We ran r²SCAN+rVV10 on monoclinic Mg3NTe2 [C2/m] and found that its net magnetic moment is 0.00 μB per atom.

When monoclinic SrBe(CO3)2 [C2] is calculated with hybrid DFT (HSE06), the net magnetic moment is 0.00 μB per atom.

We ran DFT (r2SCAN) on MnIrAl [P4/mmm] and found that its net magnetic moment is 0.00 μB per atom.

We ran DFT (r2SCAN) on tetragonal HfNbMn4Al2 [P4/mmm] and found that its net magnetic moment is 1.33 μB per atom.